DFT results

| Compound | Symmetry | Case | Theory | Remark | Result |
|---|---|---|---|---|---|
| ZrTe₂ | No. 205 | - | DFT (LDA) | doubtful: it includes the strain energy of another functional's geometry | energy per atom referenced to the R3̄m structure 270.2 meV atom⁻¹ |
| BC₂V₆ | No. 148 | +0.5% (0001) biaxial strain | DFT-r2SCAN | - | electronic DOS in a window of about ±0.2 eV centered on the Fermi energy 0.728 states/eV per atom; strain energy per atom 0.891 meV atom⁻¹; ⟨σ∥⟩ (tension positive) 2.614 GPa |